TlGaF6 in R-3, Hg substituting for Tl, 1 in 4
functional: r²SCAN
total magnetic moment per cell: 1 Bohr magnetons
maximum atom-resolved spin moment: 0.306 Bohr magnetons

stannite copper zinc tin selenide, copper-site zirconium, 1 of 10 replaced
functional: r²SCAN
remark: doubtful: the moment doesn't fit the electron count, so bands are partly filled on this k-mesh
total magnetic moment per cell: 0.560 Bohr magnetons
maximum atom-resolved spin moment: 0.223 Bohr magnetons